Calculated properties

We ran HSE06 on a Sn atom occupying a Ga lattice site complexed with an As monovacancy (Sn_Ga–V_As) in zinc-blende gallium arsenide (charge +1, spin 1/2, about Cs symmetry, nucleus: As with 4 Ga at 2.44 to 2.48 Å, 2.48 Å from the atom with the most spin, mean of 2 alike) (remark: this charge is never the stable one; the isotropic part lacks core polarization; in a test radical the isotropic part was over 25% off the all-electron value) and found that its ⁷⁵As isotropic hyperfine coupling constant a_iso is 119 MHz and its ⁷⁵As anisotropic HFCC (A∥ − A_iso)/2 is 17.0 MHz.